First-principles data

crystal & system & functional & remark & IR intensity per cell from the dynamic dipole normal to the surface [km/mol] \\
\hline
Q³ α-cristobalite SiO$_{2}$(101) surface (4.9 SiOH nm⁻²) & band of the bend of OH bonded to La and Si (the 2nd highest in wavenumber of 3 such; one mode per cell) at the reacting site before the step La-O-H* + Hf(NMe2)4 → La-O-Hf(NMe2)3* + HNMe2 (earlier: LaCp3 binds at O-H and loses Cp as CpH, then H2O replaces the grafted group's Cp with OH, releasing CpH (twice)), 1.6 nm² cell & rev-vdW-DF2 & not checked against measurements; other bonds also changed, which the equation doesn't show & 30 \\